{"compound": "LaTiP2O8", "space_group": "No. 5", "method": "r²SCAN+rVV10", "largest local spin magnetic moment μ_spin [Bohr magnetons]": 0.743}
{"compound": "Mn2CoAl", "space_group": "No. 216", "method": "vdW-DF-cx", "remark": "doubtful: the moment doesn't fit the electron count, so bands are partly filled on this k-mesh", "largest local spin magnetic moment μ_spin [Bohr magnetons]": 3.110}
{"compound": "CrCu3Se4", "space_group": "No. 215", "method": "HISS", "largest local spin magnetic moment μ_spin [Bohr magnetons]": 2.736}
{"compound": "Ba2UCoO6", "space_group": "No. 225", "method": "PBEsol+U", "largest local spin magnetic moment μ_spin [Bohr magnetons]": 2.627}
{"compound": "CaIrO4", "space_group": "No. 14", "system": "(0 1 0)-oriented surface, 7.7 Å film", "method": "DFT-r2SCAN", "largest local spin magnetic moment μ_spin [Bohr magnetons]": 0.683}
{"compound": "In2GaAl3P6", "space_group": "No. 156", "system": "neutral indium vacancy defect (site 2 of 2), 36-atom cell", "method": "revTPSS", "largest local spin magnetic moment μ_spin [Bohr magnetons]": 0.317}
{"compound": "lanthanum cobaltite (LaCoO3)", "space_group": "No. 62", "system": "(0 0 1)-oriented surface, 10.8 Å film", "method": "DFT-HSE06", "largest local spin magnetic moment μ_spin [Bohr magnetons]": 1.879}
{"compound": "murdochite-type Mg6MnO8", "method": "mBJ", "largest local spin magnetic moment μ_spin [Bohr magnetons]": 2.606}
{"compound": "Zn2Ge3O8", "system": "thin film exposing the (100) face, about 10 Å thick (on the ordered crystal's own axes), with Cu for the outermost Zn", "method": "DFT-r2SCAN", "largest local spin magnetic moment μ_spin [Bohr magnetons]": 0.662}
{"compound": "MgAg2MnO4", "space_group": "P2/m", "method": "WC", "largest local spin magnetic moment μ_spin [Bohr magnetons]": 2.767}
{"compound": "WVS3Se", "space_group": "No. 44", "method": "HSEsol", "largest local spin magnetic moment μ_spin [Bohr magnetons]": 1.146}
{"compound": "UNI", "space_group": "No. 129", "system": "2D slab, 1 layer", "method": "HSE06+D3(BJ)", "largest local spin magnetic moment μ_spin [Bohr magnetons]": 1.620}
{"compound": "tricalcium silicate (Ca3SiO5)", "space_group": "No. 186", "system": "neutral calcium vacancy defect, 36-atom cell", "method": "DFT-r2SCAN", "largest local spin magnetic moment μ_spin [Bohr magnetons]": 0.596}
{"compound": "Ba2V3O9", "space_group": "No. 4", "method": "OFR2", "largest local spin magnetic moment μ_spin [Bohr magnetons]": 0.934}
{"compound": "ilmenite-type nickel titanate", "measured": "ordered moment 2.3 μB (for Ni, neutron diffraction)", "method": "LDA+U", "remark": "not the ground state", "largest local spin magnetic moment μ_spin [Bohr magnetons]": 1.739}
{"compound": "Ca2Mn2VO8", "space_group": "No. 5", "method": "DFT-HSE06", "largest local spin magnetic moment μ_spin [Bohr magnetons]": 2.771, "ΔH_mix relative to Ca2V3O8 (C2/m) and Ca2Mn3O8 (C2/m) [meV/atom]": -14.73}